Simulation summary

According to r²SCAN, the InSn3 (100) surface (I4/mmm, no. 139) (film thickness 4.7 Å) (remark: doubtful) has a N(E) within ~0.2 eV of EF of 0.365 states/eV per atom.
At the r2SCAN+rVV10 level, the NiSn2 (010) surface (Pnma, no. 62) (film thickness 8.0 Å) shows a N(E) within ~0.2 eV of EF of 0.548 states/eV per atom.
At the HSE level, the Zr2PdH2 (100) surface (I4/mmm, no. 139) (film thickness 6.3 Å) shows a N(E) within ~0.2 eV of EF of 0.489 states/eV per atom.
At the r2SCAN+SOC level, GeSiC2 (Ama2, no. 40) shows a N(E) within ~0.2 eV of EF of 0.258 states/eV per atom.
At the BEEF-vdW level, the Ti2Mo3 (11-20) surface (R-3m, no. 166) (film thickness 13.2 Å) shows a N(E) within ~0.2 eV of EF of 1.034 states/eV per atom.
At the r²SCAN level, the (101) surface of Sr2CaAu2 (P4/mbm) (11.8 Å film) shows a N(E) within ~0.2 eV of EF of 0.645 states/eV per atom.
At the HSE level, the TaPt5 (100) surface (Cmmm, no. 65) (film thickness 9.8 Å) shows a N(E) within ~0.2 eV of EF of 0.560 states/eV per atom.
At the GGA-PBEsol level, the CrMnAl (100) surface (I4mm, no. 107) (film thickness 7.1 Å) (remark: doubtful) shows a N(E) within ~0.2 eV of EF of 0.824 states/eV per atom, a spin polarization near the Fermi level of 29.82 % and a maximum local spin moment of 3.110 μB.
According to HSE, PrAgPb (P6_3mc, no. 186) (remark: not the ground state) has a N(E) within ~0.2 eV of EF of 1.556 states/eV per atom, a spin polarization near the Fermi level of 80.83 % and a maximum local spin moment of 2.310 μB.
At the GGA-PBEsol level, the (110) surface of ZrAuZn2 (Fm-3m) (6.7 Å film) shows a N(E) within ~0.2 eV of EF of 0.604 states/eV per atom.
According to r²SCAN, Ta2CSeTe (P3m1, no. 156) has a N(E) within ~0.2 eV of EF of 0.195 states/eV per atom.
At the r2SCAN+SOC level, the BaCu2Si (010) surface (Pmmn, no. 59) (film thickness 13.1 Å) shows a N(E) within ~0.2 eV of EF of 0.326 states/eV per atom.
According to GGA-PBEsol, ZrAuIn (P-62m, no. 189) has a N(E) within ~0.2 eV of EF of 0.528 states/eV per atom, a VRH shear modulus G of 56.00 GPa, a Young's modulus (Voigt–Reuss–Hill average) of 147.3 GPa, an elastic stiffness c11 of 205.9 GPa, an elastic stiffness c12 of 87.12 GPa and an elastic stiffness c13 of 111.3 GPa.
According to HSE, the Ti2Pd2In (100) surface (P4/mbm, no. 127) (film thickness 14.7 Å) has a N(E) within ~0.2 eV of EF of 0.589 states/eV per atom.
At the HSEsol level, Ti2In (Cmcm) shows a N(E) within ~0.2 eV of EF of 0.523 states/eV per atom.
At the HISS level, GaAl2N2P (P3m1, no. 156) shows a N(E) within ~0.2 eV of EF of 0.023 states/eV per atom.
At the vdW-DF2 level, the (100) surface of YMnSiN (P4/nmm) (3.6 Å film) shows a N(E) within ~0.2 eV of EF of 0.735 states/eV per atom and a maximum local spin moment of 0.000 μB.
According to HSE, the In2CuAu3Sn3 (11-20) surface (P3m1, no. 156) (film thickness 4.6 Å) (remark: doubtful) has a N(E) within ~0.2 eV of EF of 0.367 states/eV per atom.
At the LDA level, Ta4Mo (R-3m, no. 166) shows a N(E) within ~0.2 eV of EF of 1.101 states/eV per atom.
According to BLYP, the (110) surface of V3Mn (Fm-3m) (6.1 Å film) has a N(E) within ~0.2 eV of EF of 1.339 states/eV per atom.
At the HSE level, a (10-10) film of Hf6ZnSn2 (about 13 Å thick (on the ordered crystal's own axes)) (remark: doubtful: the average over energy may be far from the value at the Fermi level itself, and can even change the other way) shows a N(E) within ~0.2 eV of EF of 0.681 states/eV per atom.
According to MGGAC, the MgZr2 (10-11) surface (C2/m, no. 12) (film thickness 8.2 Å) has a N(E) within ~0.2 eV of EF of 1.142 states/eV per atom.
At the r²SCAN level, the Mo2Ru5 (11-20) surface (R-3m, no. 166) (film thickness 5.4 Å) shows a N(E) within ~0.2 eV of EF of 1.109 states/eV per atom.
At the GGA-PBEsol level, the (100) surface of SrZn2GeSi (I4mm) (4.3 Å film) shows a N(E) within ~0.2 eV of EF of 0.389 states/eV per atom.
At the GGA-PBEsol level, TiV2Ru (F-43m) shows a N(E) within ~0.2 eV of EF of 1.124 states/eV per atom, an avg. Fermi velocity vF of 3.847 10⁵ m/s, a VRH shear modulus G of 65.98 GPa, a Young's modulus (Voigt–Reuss–Hill average) of 179.5 GPa, an elastic stiffness c11 of 345.9 GPa and an elastic stiffness c12 of 148.8 GPa.
According to mBEEF, the Sc6Ir5Pt (010) surface (Cmmm, no. 65) (film thickness 13.3 Å) has a N(E) within ~0.2 eV of EF of 0.642 states/eV per atom.
According to TASK, Co3GaAl2 (P4/mmm) has a N(E) within ~0.2 eV of EF of 0.435 states/eV per atom.
At the LDA level, the (100) surface of Hf4CN (I41md) (11.3 Å film) shows a N(E) within ~0.2 eV of EF of 0.667 states/eV per atom.
According to MS-PBEl, the (0001) surface of W3Mo2 (R-3m) (13.6 Å film) has a N(E) within ~0.2 eV of EF of 0.595 states/eV per atom.
At the LDA level, the Ag5Cu4 (100) surface (Fmm2, no. 42) (film thickness 7.8 Å) (remark: doubtful) shows a N(E) within ~0.2 eV of EF of 0.331 states/eV per atom.
At the optB88-vdW level, the La5PSe4 (110) surface (I4/mmm, no. 139) (film thickness 9.0 Å) shows a N(E) within ~0.2 eV of EF of 0.459 states/eV per atom.
At the GGA-PBEsol level, the Mg3NiIn3Ge2 (10-10) surface (P-62m, no. 189) (film thickness 12.5 Å) shows a N(E) within ~0.2 eV of EF of 0.351 states/eV per atom.